We ran PBE on Ag3CuNi2Sn2 in P-4m2 (uniaxial strain ∥ [100]: +0.8%) and found that its cell parameter along the c axis is 6.843 Å, its mass density is 9.448 g/cm³, its mean nearest-neighbour (NN) spacing is 2.743 Å, its minimum first-shell distance around Sn is 2.713 Å, its d_max from Sn to its first coordination shell is 3.252 Å and its average Poisson strain is -0.331 %. When ZnHgI4 in P-4m2 (-0.8% uniaxial strain along [100]) is calculated with PBE+D3(BJ), the cell parameter along the c axis is 12.59 Å, the mass density is 5.692 g/cm³, the mean nearest-neighbour (NN) spacing is 2.733 Å, the minimum first-shell distance around I is 2.642 Å, the d_max from I to its first coordination shell is 2.822 Å and the average Poisson strain is 0.227 %. When AlC2CdTi4 in P-6m2 (+1.6% (10-10) biaxial strain) is calculated with PBEsol, the cell parameter along the c axis is 14.22 Å, the mass density is 5.098 g/cm³, the mean nearest-neighbour (NN) spacing is 2.308 Å, the d_max from Cd to its first coordination shell is 3.099 Å and the (10-10) out-of-plane strain is -0.719 %. When GaN5Sc2Y2 in I4/mmm (uniaxial strain ∥ [100]: +0.5%) is calculated with PBEsol, the cell parameter along the c axis is 22.48 Å, the mass density is 5.474 g/cm³, the mean nearest-neighbour (NN) spacing is 2.157 Å, the minimum first-shell distance around Ga is 2.030 Å, the d_max from Ga to its first coordination shell is 2.030 Å and the average Poisson strain is -0.095 %.